Ag2ThAu2Se4 [C2/m] was studied in PBEsol, where its bulk modulus equals 64 GPa.

YSn<sub>3</sub>Sb<sub>4</sub> [No. 221] was studied in vdW-DF2, where its bulk modulus equals 39 GPa.